Q: What does transition-state theory on rev-vdW-DF2//r²SCAN+rVV10 give for the reaction NH3 → NH2* + H* (dissociative adsorption) on clean Ni(111) (lateral cell area of 0.83 nm²) (remark: r2SCAN+rVV10 missed its lab check on barriers)?
A: The decadic logarithm of the rate per available site in 1/s, from the gas phase over the barrier, at 1 Torr and 200 °C is -0.1, the decadic logarithm of the rate per available site in 1/s, from the gas phase over the barrier, at 1 Torr and 300 °C is 0.4, the decadic logarithm of the rate per available site in 1/s, from the gas phase over the barrier, at 1 Torr and 400 °C is 0.8, the log10 of the rate constant in s⁻¹ from the adsorbed state at 100 °C is -2.6, the log10 of the rate constant in s⁻¹ from the adsorbed state at 200 °C is 0.6 and the log10 of the rate constant in s⁻¹ from the adsorbed state at 300 °C is 2.6.

Task: estimate the hybrid DFT (HSE06) result for a F–Li defect pair (F_i–Li_Zn) in InGaZnO4 (P2/m, #10) (Ga and Zn ordered in rows, charge +1, spin 3/2, about C1 symmetry, nucleus: Li with 1 F at 1.87 Å and 3 O at 1.94 to 2.22 Å, part of the defect, 2.41 Å from the atom with the most spin).
Answer: isotropic hyperfine constant a(⁷Li) -0.29 MHz, axial component b of the ⁷Li hyperfine tensor (A∥ = A_iso + 2b) 0.68 MHz, nuclear quadrupole coupling constant of lithium-7 -0.25 MHz, asymmetry of the EFG tensor 0.35 and net spin within the atom's Voronoi cell 0.003 electrons

Q: What does ωB97M-V/SMD//B3LYP-D4 give for the aqueous cleavage of the Si-H bond of Si(OSiH3)(SiH3)2-H (a cluster model of silicon's native oxide) by F⁻ with NH4⁺ (3 further explicit waters, etchant at 1 mol/L, its parts already together, associative path) (remark: this method missed its lab check; the change with temperature is unreliable)?
A: The ΔG‡(80 °C, largest rise from reactants or any earlier minimum) is 84.6 kJ/mol and the log10 k (Eyring, per bond, k in s⁻¹, 80 °C, 1 M preassociated etchant) is 0.4.

Task: estimate the r²SCAN ΔSCF result for an O atom (bonded to 1 Si at 1.62 Å and 1 Ti at 1.88 Å with an angle of 95°; bonded to the added Ti; 4.0 Å into the amorphous SiO2 from the electrode's outer plane) at Ti on Si's site (2.1 Å into the amorphous SiO2 from the electrode's outer plane) in a stack of amorphous SiO2 between TiN(001) electrodes with 1.7 more O per nm² (remark: atoms' shifts narrowly missed their lab check; one small model of the interface; the shift's zero is unsure by a few tenths of an eV).
Answer: ΔBE(O 1s) vs. the defect-free a-SiO2 average at 3–5.5 Å from the metal -2.23 eV

Task: estimate the r²SCAN ΔSCF on r²SCAN+rVV10 geometries result for an O atom (bonded to C, and to Al of the surface; one of 2 alike) of intact adsorbed CO2 on bare Al(111) (coverage 0.91 per nm²) (remark: its lab check passed, but had no case like this; at best metastable, as a reacted form is lower).
Answer: binding energy of the O 1s photoemission line (zero at the Fermi level, calibrated using one measured line) 531.11 eV

Task: estimate the optB88-vdW//rev-vdW-DF2 result for B-precovered Rh(111) (23.5 B per nm²) with adsorbed RhCl(PF3)2 (lateral cell area: 1.57 nm²) (remark: the same calculation in rev-vdW-DF2 missed its lab check on clean surfaces; the surface itself rearranges; a bond is so stretched that an adsorbate may be little more than its pieces; the layer rearranges into a higher form than its reference, and a lower one may exist; it may split as it lands; the layer has a lower arrangement that the search missed; the search may have missed a lower arrangement of the layer).
Answer: energy of adsorption (negative = exothermic) -4.17 eV

Q: What does r²SCAN+rVV10 give for a C atom (in C2F3; bonded to F and C, and to N of the surface) of reacted hexafluorobutadiene (split into C2F3 (on N and Si), C2F2 (on N and Si) and F (on Si)) on adsorbate-free β-Si3N4(0001) (coverage = 0.67/nm2) (remark: the surface is metastable, as it has a lower form; other products may be lower)?
A: The C–F bond length is 1.31 Å, the bond distance R(C–C) is 1.53 Å, the C(adsorbate)-N(surface) bond distance is 1.28 Å and the height z (z = 0 at the top heavy atom of the adsorbate-free surface) is 0.9 Å.

Task: estimate the ωB97X-D3(BJ) result for the post-reactive complex in the gas-phase reaction of Pt(NH2)3F3 with NH3 to give Pt(NH2)4F2 and HF (spin multiplicity 1) (remark: spin-contaminated).
Answer: d(Pt–F) for the bond broken by the reaction 3.55 Å, Mayer bond order (MBO) of the Pt–F bond cleaved during the reaction 0.03, d(H–N) for the bond broken by the reaction 2.64 Å, Mayer bond order (MBO) of the H–N bond cleaved during the reaction 0.00, r(Pt–N) for the bond made in the reaction 1.91 Å and MBO of the Pt–N bond that forms in the reaction 1.03

Task: estimate the HSE06-D3//r²SCAN+rVV10 result for F2 adsorbed on Cl-terminated Si(111), with one Cl on each top Si atom (coverage 0.87 per nm², reacted: split into 2 × F (on Si), 1 F-F bond opened) (remark: not checked against measurements; other products may be lower).
Answer: energy change on reactive adsorption of the gas-phase molecule (negative if exothermic) -5.81 eV

Task: estimate the ωB97M-V//ωB97X-D3(BJ) result for the gas-phase dissociation WCl4(OiPr)2 → WCl3(OiPr)2 + Cl (remark: not checked against measurements).
Answer: bond dissociation energy at 0 K 2.39 eV

Q: What does binary-encounter-Bethe (BEB) theory on Hartree-Fock orbitals with an ωB97M-V threshold give for gaseous SnO(OH) (name: hydroxooxotin) (remark: this method missed its lab check)?
A: The σ_max (total electron-impact ionization) is 6.53 Å².

Q: What does PBEsol on HSE06 geometries give for Se on P's site next to a vacancy of P in zinc-blende InP (F-43m) (charge +1, spin 1/2, about C1 symmetry, nucleus: P with 4 In at 2.54 to 2.57 Å, 6.46 Å from the atom with the most spin) (remark: this charge is never the stable one)?
A: The net spin within the atom's Voronoi cell is 0.056 electrons.

Q: What does r²SCAN molecular dynamics give for the recoil ejection of GeBr from the surface of initially clean asymmetric-dimer Ge(100)-p(2×2) with Br added to a coverage of 1.6 × 10¹⁴ atoms/cm² (COM kick to GeBr along the outward normal, E_recoil = 6.775 eV, 3 Ge-Ge bonds to slab, group's Ge at depth 2.18 Å from topmost atom, A_cell = 1.28 nm², T = 0 K, one run)?
A: The upward displacement of the GeBr after 20.48 fs is 0.580 Å, the upward displacement of the GeBr after 39.89 fs is 1.08 Å, the upward displacement of the GeBr after 61.03 fs is 1.53 Å, the upward displacement of the GeBr after 89.19 fs is 2.05 Å, the upward displacement of the GeBr after 120 fs is 2.53 Å and the upward displacement of the GeBr after 158.44 fs is 3.01 Å.

Q: What does harmonic transition-state theory on rev-vdW-DF2 give for the reaction Ir(MeCp)(chd)* → Ir(MeCp)* + chd* on Ir(211) precovered with 5.5 H per nm² (1.82 nm² cell, chd: 1,3-cyclohexadiene) (remark: this method missed its lab check on clean surfaces' barriers; may be too fast, as any rise to the separated fragments isn't counted)?
A: The base-10 logarithm of the reaction probability per incident gas molecule at 300 °C, if not blocked by the layer is 0.0.

Q: What does hybrid DFT (HSE06) give for a Fe-on-Si substitution (Fe_Si) in zinc blende SiGe (an ordered alloy, charge 0, spin 2, about C3v symmetry, nucleus: Si with 4 Ge at 2.40 to 2.42 Å, 3.88 Å from the atom with the most spin, mean of 3 alike) (remark: the isotropic part lacks core polarization)?
A: The ²⁹Si isotropic hyperfine coupling constant is -2.98 MHz and the anisotropic ²⁹Si hyperfine constant b (A∥ = a + 2b) is -0.09 MHz.

Task: estimate the DFT (r2SCAN) result for an O atom (bonded to 3 In; 3.74 Å from the defect) at interstitial H (charge +1; as a hydroxyl; nearest metals Zn at 2.5 Å, In at 2.8 Å, In at 2.9 Å, In at 2.9 Å and In at 3.0 Å) in amorphous In-Ga-Zn oxide (In:Ga:Zn = 10:1:1) (remark: not checked against measurements; a learned potential made the glass; without the cell's charged background, about 0.2 eV higher per unit of positive charge; with the core hole its sign may differ).
Answer: initial-state O 1s core-level binding energy shift relative to the O average in the defect-free film -0.43 eV and O 1s BE shift (initial state only, same atom, defective minus pristine) 0.23 eV

Task: estimate the LDA + Landauer transport result for a symmetric Σ9 (221)[1-10] tilt boundary with Co-for-Al substitution in RuAl (CsCl prototype) (1.25 at/nm² of solute) (remark: the same calculation in r2SCAN missed its lab check on pure metals' clean boundaries; what a magnetic solute adds depends strongly on the functional; the functionals differ on the solute's moment; may not be converged).
Answer: additional specific resistance due to the solute 0.196 fΩ m², resistance-area product 1.01 fΩ m², 1 − T̄ (T̄ = mean electron transmission probability) 58.2 % and Landauer conductance per unit area 0.5754 ×10¹⁵ S/m²

Q: What does LAK on r²SCAN geometries give for a Ga atom (bonded to 4 O; 2.79 Å from the defect) at interstitial H (charge -1; as a hydroxyl; nearest metals Ga at 2.4 Å, In at 2.7 Å, Ga at 2.8 Å, Ga at 3.0 Å and Ga at 3.0 Å) in amorphous oxide with a metal composition of In:Ga:Zn = 3:2:1 (remark: such values missed their lab check; a learned potential made the glass; metals trap two of the electrons, and in HSE06 such forms are almost never as stable as charge +1; the sign means little, as η is near 1)?
A: The quadrupole interaction constant C_Q of the ⁷¹Ga nucleus is 12.5 MHz.

Q: What does hybrid DFT (HSE06) give for Cu on La's site in hexagonal La2O3 (P-3m1) (charge -1, spin 1/2, about Cs symmetry, nucleus: O with 1 Cu at 1.93 Å and 3 La at 2.37 to 2.49 Å, 1.93 Å from the atom with the most spin, mean of 2 alike)?
A: The oxygen-17 hyperfine interaction tensor eigenvalue closest to zero is -20.0 MHz, the intermediate-magnitude principal value of the ¹⁷O hyperfine tensor is -20.2 MHz, the ¹⁷O HFC principal value Aii (greatest in magnitude) is -54.8 MHz and the core-polarisation term of the isotropic ¹⁷O HFCC is 8.99 MHz.

Task: estimate the ωB97M-V/SMD//B3LYP-D4 result for the second transition state in the aqueous cleavage of the Si-Si bond of Si(OH)3-SiH2PH2 (a cluster model of phosphorus-doped silicon) by water (3 further explicit waters, in pure water, associative path; at this point: Si-Si breaks and H transfer).
Answer: WBI of the Si–Si bond to the leaving group 0.31, IAO partial charge of the central Si 1.82 e and IAO atomic charge on the departing Si atom -0.15 e

Q: What does HSE06 on r²SCAN+rVV10 geometries give for P42/nmc-phase ZrO2 whose cation sites are 12.5% Gd and whose anion sites are 6.25% F (zero stress, one Zr28Gd4O60F4 special quasirandom structure (SQS)) (remark: the same calculation in r2SCAN+rVV10 missed its lab check)?
A: The relative energy with respect to the ferroelectric Pca2_1 phase is 14.8 meV per formula unit.

Task: estimate the HSE06-D3(BJ) on r²SCAN+rVV10 geometries result for one P atom on free-standing monolayer h-BN with a single B vacancy whose 3 rim atoms are replaced by O (remark: r2SCAN+rVV10 missed the one such barrier measured; bonds of the sheet break open; partly strain, at r2SCAN+rVV10's lattice constant).
Answer: relative energy ΔE at the permeation TS (vs. free atom) 2.20 eV and transition-state energy for passing through, relative to an adatom on the pristine sheet 2.37 eV

Task: estimate the DFT (r2SCAN) result for S at an interstitial site (S_i) in CoSi (P213, #198) (stablest site, S surrounded by 3 Co and 2 Si atoms, host Si shifted off lattice sites, S reservoir: S2 gas) (remark: not checked against measurements; the small cell strains the interstitial, raising its energy).
Answer: dissolution energy neglecting zero-point vibrations 6.42 eV and dissolution energy including zero-point vibrational energy 6.49 eV

Q: What does harmonic transition-state theory on rev-vdW-DF2 give for the elementary step SiF2* → SiF* + F* at the Co/Si-terminated (110) surface of CoSi2 (remark: this method missed its lab check on barriers)?
A: The log10 kf(200 °C) in s⁻¹ is 5.1, the log10 kf(300 °C) in s⁻¹ is 6.4, the log10 kf(400 °C) in s⁻¹ is 7.3, the log10 kb (s⁻¹ per site, unit coverages) at 300 °C is 5.1 and the base-10 logarithm of the reactive sticking coefficient at 300 °C is 0.0.